Formula & Symmetry & System & Theory & Remark & Result \\
\hline
Mo2ZnC & R-3m & on the lattice of Cr2ZnC & r2SCAN meta-GGA & - & density of states within about 0.2 eV of the Fermi level 0.534 states/eV per atom; mean Fermi velocity 4.791 10⁵ m/s \\
Mg$_3$Y$_4$Ga & P4/mmm & - & PBEsol+SOC & - & density of states within about 0.2 eV of the Fermi level 1.008 states/eV per atom \\
Ti$_8$Ge & I4/mmm & +2% [110] uniaxial strain & r2SCAN meta-GGA & - & density of states within about 0.2 eV of the Fermi level 1.157 states/eV per atom; energy relative to the unstrained cell 1.589 meV/atom; uniaxial stress, positive in tension 1.558 GPa \\
CuAsS4 & C2/m & - & MGGAC & - & density of states within about 0.2 eV of the Fermi level 0.175 states/eV per atom \\
AgCu2AsSe4 & I-42m & - & r²SCAN+D4 & - & density of states within about 0.2 eV of the Fermi level 0.073 states/eV per atom \\
beta-Sn & - & -1.2% [001] uniaxial strain & SG4 & - & density of states within about 0.2 eV of the Fermi level 0.456 states/eV per atom; mean Fermi velocity 13.25 10⁵ m/s; energy relative to the unstrained cell 0.815 meV/atom; uniaxial stress, positive in tension -0.711 GPa \\
PdAuSb$_2$ & P$\bar{3}$m1 & external pressure of 2 GPa & DFT (PBEsol) & - & density of states within about 0.2 eV of the Fermi level 0.411 states/eV per atom; mean Fermi velocity 7.667 10⁵ m/s \\
WAu$_3$ & P6$_3$/mmc & - & DFT-LDA & - & density of states within about 0.2 eV of the Fermi level 0.896 states/eV per atom \\
Hf$_2$Ir$_2$Co$_2$InPb & P$\bar{4}$m2 & - & DFT-LDA & - & density of states within about 0.2 eV of the Fermi level 0.774 states/eV per atom; spin polarisation near the Fermi level -26.40 %; largest spin moment on one atom 0.989 μB \\
Sc$_4$ZrAg & P4/mmm & - & r2SCAN meta-GGA & - & density of states within about 0.2 eV of the Fermi level 1.391 states/eV per atom \\
Cu$_2$Ni & P$\bar{3}$m1 & - & vdW-DF2 & - & density of states within about 0.2 eV of the Fermi level 0.657 states/eV per atom; mean Fermi velocity 4.483 10⁵ m/s \\
Hf$_5$Bi$_4$ & I4/m & -0.8% equibiaxial strain in (001) & DFT (PBEsol) & - & density of states within about 0.2 eV of the Fermi level 1.036 states/eV per atom; energy relative to the unstrained cell 1.078 meV/atom; mean in-plane stress, positive in tension -0.740 GPa \\
TaRu$_2$RhAl$_2$ & P4mm & - & r²SCAN+rVV10 & - & density of states within about 0.2 eV of the Fermi level 0.426 states/eV per atom \\
WSnSeS$_3$ & - & two-dimensional crystal, lattice fixed to that of WReSeS$_3$ & DFT (PBEsol) & - & density of states within about 0.2 eV of the Fermi level 0.434 states/eV per atom \\
Mo$_3$Ta$_5$ & P4/mmm & - & r2SCAN meta-GGA & - & density of states within about 0.2 eV of the Fermi level 0.910 states/eV per atom \\
Nb$_5$W$_2$ & I4/mmm & - & MS1 & - & density of states within about 0.2 eV of the Fermi level 0.942 states/eV per atom \\
TaRhAu & I4mm & - & DFT (PBEsol) & - & density of states within about 0.2 eV of the Fermi level 0.592 states/eV per atom; mean Fermi velocity 3.566 10⁵ m/s \\
Hf$_2$ZrO & Cc & +1% equibiaxial strain in (001) & v2-sregTM & - & density of states within about 0.2 eV of the Fermi level 0.341 states/eV per atom \\
Y$_8$Au & P$\bar{6}$2m & - & WC & - & density of states within about 0.2 eV of the Fermi level 1.170 states/eV per atom \\
YFeB & P4/nmm & external pressure of 8 GPa & DFT (PBEsol) & - & density of states within about 0.2 eV of the Fermi level 0.979 states/eV per atom; spin polarisation near the Fermi level -6.72 %; largest spin moment on one atom 0.371 μB; magnetocrystalline anisotropy (positive for an easy axis) 0.002 meV/atom; magnetocrystalline anisotropy per volume (positive for an easy axis) 0.020 MJ/m³; orbital moment of the most magnetic element 0.011 μB \\
Ba$_2$Pt$_3$HgSn$_4$ & P$\bar{4}$m2 & - & r²SCAN+D3(BJ)+SOC & doubtful & density of states within about 0.2 eV of the Fermi level 0.413 states/eV per atom \\
RhNi$_2$Cu$_2$Al$_5$ & P4mm & - & vdW-DF-cx & - & density of states within about 0.2 eV of the Fermi level 0.353 states/eV per atom \\
Mn$_2$Ge & P6$_3$/mmc & under biaxial strain of +2.25% in the (0001) plane, other dimensions fixed & optPBE-vdW & - & density of states within about 0.2 eV of the Fermi level 0.951 states/eV per atom; spin polarisation near the Fermi level -13.71 %; largest spin moment on one atom 2.353 μB \\
CaIn$_4$As$_2$ & C2/m & - & r2SCAN meta-GGA & - & density of states within about 0.2 eV of the Fermi level 0.314 states/eV per atom \\
SrRuO$_3$ & P6$_3$mc & external pressure of 15 GPa & HSE06 hybrid DFT & - & density of states within about 0.2 eV of the Fermi level 0.479 states/eV per atom \\
Bi5As4Te & Immm & - & vdW-DF & - & density of states within about 0.2 eV of the Fermi level 0.371 states/eV per atom \\
W$_2$Co$_2$NiRh & C2 & - & optB88-vdW & - & density of states within about 0.2 eV of the Fermi level 1.024 states/eV per atom \\
PdPtLiZn & I4/mmm & - & r2SCAN meta-GGA & doubtful: two programs disagree under PBEsol & density of states within about 0.2 eV of the Fermi level 0.182 states/eV per atom \\
LaPt$_3$Ge & P4mm & - & HSE06 hybrid DFT & - & density of states within about 0.2 eV of the Fermi level 0.512 states/eV per atom; shear modulus (Hill average) 57.17 GPa; Young's modulus (Hill average) 150.6 GPa; elastic constant C11 205.4 GPa; elastic constant C12 89.69 GPa; elastic constant C13 108.5 GPa \\
ThCr2Si2-type BaRu$_2$As$_2$ & - & - & DFT (PBEsol) & - & density of states within about 0.2 eV of the Fermi level 0.345 states/eV per atom \\
Y$_2$Zr$_2$Rh$_3$ & R$\bar{3}$m & under biaxial strain of +1% in the (0001) plane, other dimensions fixed & r2SCAN meta-GGA & - & density of states within about 0.2 eV of the Fermi level 0.530 states/eV per atom; energy relative to the unstrained cell 2.760 meV/atom; mean in-plane stress, positive in tension 2.294 GPa \\
Ni$_2$AgSn$_2$ & P3m1 & - & r2SCAN meta-GGA & - & density of states within about 0.2 eV of the Fermi level 0.337 states/eV per atom \\